First-principles data

Within TASK, RbAlSe2 (C2/c) is found to have an electron effective mass m* of 0.72 m0.

YNi4SnAl2 (C2/m) was studied in PBEsol+DMFT, where its long-time d-shell moment in the paramagnet (maximum over sites) equals 0.063 μ_B, its instantaneous d-shell moment (maximum over sites) equals 0.960 μ_B and its quasiparticle mass enhancement 1/Z equals 1.169.

Co4In4Sn2BiSb (Pm) was studied in LDA (remark: doubtful: it includes the strain energy of another functional's geometry), where its mixing enthalpy with respect to R3m Co2In2SnSb and R3m Co2In2SnBi equals 0.579 meV atom⁻¹.

Sulfur replacing chlorine (S_Cl) (next to 3 K, 1 Rb and 2 Tl) in RbK2TlCl4 (P2/m) (1-in-16 replacement) was studied in HSE06, where its substitutional energy equals 3.1 eV.

Within mBEEF, neutral selenium on the cobalt site (Se_Co) (4-fold site) in Co5Se8 (I-4m2) (26-atom host supercell) is found to have a density of states N(E) averaged over approximately EF ± 0.4 eV of 0.407 states/eV per atom.

Ba2ScO4(001) surface (I4/mmm) (slab thickness = 6.6 Å) was studied in r2SCAN, where its work function equals 4.2 eV.

Within PBEsol, PrAu2Si2 (I4/mmm) is found to have an E_f of -0.6 eV/atom.

Indium replacing ruthenium (In_Ru) in marcasite-type ruthenium dinitride (1-in-8 replacement) was studied in LDA (remark: doubtful: it includes the strain energy of another functional's geometry), where its substitutional energy equals 1.1 eV.

Cs2RbScF6(110) surface (Fm-3m) (slab thickness = 6.6 Å) was studied in r2SCAN, where its electron affinity equals 0.9 eV.

Within HSE06, a (110) film of Hf2Au3Cu (about 7 Å thick, with Ag for the outermost Au) is found to have a theoretical Eg of 0.0 eV.

A substitutional Ti impurity at the K site in perovskite potassium tantalate (1 in every 8 substituted) was studied in r2SCAN, where its cell parameter a equals 4.001 angstrom and its change in average atomic volume equals 0.352 %.

Ta2Si3C5 (Cm) was studied in PBEsol, where its mean atomic volume equals 12 Å³/atom.